Simulation summary

BaP<sub>2</sub>Ta<sub>2</sub> [I4/mmm, no. 139] was studied in HSE06, where its density of states within about 0.2 eV of the Fermi energy equals 0.344 states/eV per atom.
sulfur trioxide [P2<sub>1</sub>/c, no. 14] (shear strain of +4.5% between the [001] and [010] directions) was studied in r²SCAN+D3(BJ), where its average nearest-neighbour interatomic distance equals 1.463 Å, its min. O–1NN distance equals 1.407 Å and its longest O–neighbour distance in the first coordination sphere equals 1.632 Å.